First-principles data

r2SCAN+rVV10 gives the band of the scissor of NH2 bonded to Mo (one mode per cell) at the reacting site after the step O-MoOCl3* + NH3 → O-MoOCl2(NH2)* + HCl (earlier: MoOCl4 binds at O-H and loses Cl as HCl) on hydroxylated α-cristobalite SiO<sub>2</sub>(101) (single silanols, 4.9 OH/nm²) (1.6 nm² supercell) (remark: not checked against measurements; the product may have lower forms) an IR intensity per cell with the field normal to the surface of 0.0 km/mol.
r2SCAN+rVV10 gives the band of the antisymmetric Al-C stretch of CH3 bonded to Al (mixed with the skeletal bend at Al bonded to two C and two O; one mode per cell) at the reacting site before the step AlMe2* → AlMe* + Me* (earlier: AlMe3 monomer dissociates at its bond to Me) on bare surface of amorphous InGaZnO<sub>4</sub> (1.2 nm² supercell) (remark: not checked against measurements; one small patch, and a learned potential made the glass) an IR intensity per cell with the field normal to the surface of 0.3 km/mol.
DFT-PBEsol predicts that the band of the symmetric Mo-F stretch of F bonded to Mo (one mode per cell) at the reacting site before the step O-MoF5* + H2O → O-MoF4(OH)* + HF (earlier: MoF6 binds at O-H and loses F as HF) on hydroxylated monoclinic HfO<sub>2</sub>(-111) slab carrying 2.3 bridging and 2.3 terminal OH groups per square nanometer (1.3 nm² supercell) (remark: not checked against measurements; other bonds also changed, which the equation doesn't show; rough, from few k-points) has a sum of the two in-plane components of the infrared intensity per cell of 84 km/mol.
r2SCAN+rVV10 gives the band of the symmetric Mo-C stretch of CH3 bonded to three Mo (one mode per cell) at the reacting site after the step InMe3 → InMe2* + Me* on bare Mo(110) surface (1.1 nm² supercell) (remark: not checked against measurements; the product may have lower forms) an IR intensity per cell with the field normal to the surface of 0.0 km/mol.
DFT-PBEsol predicts that the band of the bend of CH bonded to two C (mixed with the C-C stretch of CH bonded to two C; the 2nd highest in wavenumber of 7 such; one mode per cell) at the reacting site after the step Si-H* + CoCp2 → Si-C5H5* + CoH(C5H5) on H–Si(100)(2×1) with one Si–H bond per dimer atom (1.2 nm² supercell) (remark: not checked against measurements; the product may have lower forms) has an IR intensity per cell with the field normal to the surface of 0.0 km/mol.
r2SCAN+rVV10 predicts that the band of the Si-N stretch of NH2 bonded to Hf and Si (4 modes per cell) at the reacting site before the step N-H* + N-HfCl3* → (N)2HfCl2* + HCl (earlier: HfCl4 binds at N-H and loses Cl as HCl) on NH<sub>2</sub>/NH-terminated β-Si<sub>3</sub>N<sub>4</sub>(0001) (6.0 NH<sub>2</sub> nm⁻², 6.0 NH nm⁻²) (1.5 nm² supercell) (remark: not checked against measurements) has an IR intensity per cell with the field normal to the surface of 180 km/mol.
r2SCAN+rVV10 gives the band of the C-H stretch of CH2 bonded to three Ru (the lower in wavenumber of 2 such; one mode per cell) at the reacting site after the step Me* → CH2* + H* (earlier: Me is adsorbed alone) on bare Ru(0001) (1.0 nm² cell) (remark: not checked against measurements; the product may have lower forms) an IR intensity per cell with the field normal to the surface of 0.0 km/mol.
DFT-PBEsol gives the band of the twist of SiH2 bonded to C and Si (mixed with the bend of SiH bonded to two Ge and Si; rock of CH3 bonded to Si; one mode per cell) at the reacting site after the step SiH3CH3(g) → SiH2CH3* + H* (at the two atoms of one dimer (bare Si and bare Si)) on 2×1 reconstruction of clean Si<sub>0.25</sub>Ge<sub>0.75</sub>(001) (2.5 nm² supercell) (remark: not checked against measurements; the product may have lower forms; rough, from few k-points) a sum of the two in-plane components of the infrared intensity per cell of 200 km/mol.
DFT-PBEsol predicts that the band of the bend of OH bonded to two La (mixed with the bend of OH bonded to three La; one mode per cell) at the reacting site after the step O-H* + MoO2Cl2 → O-MoO2Cl* + HCl on hydroxylated hexagonal La2O3(0001), with 10.0 OH per nm² (1.2 nm² cell) (remark: not checked against measurements; one of several forms of this termination; the product may have lower forms; less sure, as it couples to atoms that were held) has an IR intensity per cell with the field normal to the surface of 0.1 km/mol.
r2SCAN+rVV10 predicts that the band of the skeletal bend at N bonded to two C and two Ir (mixed with the skeletal bend at Ir bonded to 9 Ir and N; the 3rd highest in wavenumber of 3 such; one mode per cell) at the reacting site before the step NMe2* + H* → HNMe2 (earlier: HNMe2 dissociates at a bond to H) on bare Ir(111) surface (1.0 nm² supercell) (remark: not checked against measurements) has an IR intensity per cell with the field normal to the surface of 0.0 km/mol.
r2SCAN+rVV10 predicts that the band of the antisymmetric C-H stretch of CH2 bonded to C and Zn (mixed with the antisymmetric C-H stretch of CH3 bonded to C; one mode per cell) at the reacting site after the step ZnEt2 → ZnEt* + Et* on bare Rh(111) surface (1.0 nm² supercell) (remark: not checked against measurements; the product may have lower forms) has an IR intensity per cell with the field normal to the surface of 0.2 km/mol.
DFT-PBEsol predicts that the band of the less bonded S-H stretch of hydrogen-bonded SH2 bonded to Zn (the lower in wavenumber of 2 such; one mode per cell) at the reacting site after the step S-H* + SiMe3(NMe2) → S-SiMe3* + HNMe2 on ZnS(110) (B3 structure) with a partially dissociated H<sub>2</sub>S layer (1:1 with surface Zn, one-third present as SH + H) (1.2 nm² supercell) (remark: not checked against measurements; the product may have lower forms; rough, from few k-points) has a sum of the two in-plane components of the infrared intensity per cell of 1400 km/mol.
DFT-PBEsol predicts that the band of the Si-O stretch of OH bonded to Si (the higher in wavenumber of 2 such; one mode per cell) on 4H-SiC(0001) slab with one OH adsorbed on every first-layer Si atom (1.0 nm² supercell) (remark: not checked against measurements; an idealized termination; rough, from few k-points) has a sum of the two in-plane components of the infrared intensity per cell of 42 km/mol.
DFT-PBEsol predicts that the band of the symmetric Ga-N stretch of N bonded to three Ga and Hf (mixed with the skeletal bend at Ga bonded to four N; 2 modes per cell) at the reacting site after the step Hf(NMe2)4 → Hf(NMe2)3* + NMe2* on bare GaN(10-10) surface (1.0 nm² supercell) (remark: not checked against measurements; the product may have lower forms) has an IR intensity per cell with the field normal to the surface of 0.8 km/mol.
r2SCAN+rVV10 predicts that the band of the Hf-Cl stretch of Cl bonded to Hf and Ti (2 modes per cell) at the reacting site after the step HfCl4 → HfCl3* + Cl* on bare TiN(100) surface (1.2 nm² supercell) (remark: not checked against measurements; the product may have lower forms; less sure, as it couples to atoms that were held) has an IR intensity per cell with the field normal to the surface of 26 km/mol.
DFT-PBEsol predicts that the band of the bend of CH bonded to two C and Ru (mixed with the bend of CH bonded to two C; the 2nd highest in wavenumber of 6 such; one mode per cell) at the reacting site after the step RuCp2 → Ru(C5H5)* + C5H5* on bare Al(111) surface (1.1 nm² supercell) (remark: not checked against measurements; the product may have lower forms) has an IR intensity per cell with the field normal to the surface of 0.0 km/mol.
r2SCAN+rVV10 gives the band of the rock of GeH3 bonded to Ge (2 modes per cell) at the reacting site before the step GeH3* → GeH* + H2(g) (at the two atoms of one dimer (Ge-GeH3 and Ge-H)) on Ge(001)-(2×1):H surface (termination intact outside the sites involved) (2.6 nm² supercell) (remark: not checked against measurements) an IR intensity per cell with the field normal to the surface of 0.6 km/mol.